With r2SCAN+rVV10, we obtain for a-(Ta2O5)0.504(GeO2)0.361(BaO)0.135 (remark: a learned potential made the glass) an optical dielectric constant of 3.86 and a relative permittivity εr (static) of 16.4.

With r2SCAN+rVV10, we obtain for a-(La2O3)0.417(HfO2)0.333(Y2O3)0.133(Ta2O5)0.117 (remark: a learned potential made the glass) an optical dielectric constant of 4.22 and a relative permittivity εr (static) of 25.1.

Calculations on a-(ZnO)0.611(In2O3)0.198(MgO)0.192 with r2SCAN+rVV10 (remark: a learned potential made the glass) yield an optical dielectric constant of 4.17 and a relative permittivity εr (static) of 13.3.

Calculations on a-(TiO2)0.646(HfO2)0.312(Ta2O5)0.042 with r2SCAN+rVV10 (remark: a learned potential made the glass) yield an optical dielectric constant of 5.03 and a relative permittivity εr (static) of 26.4.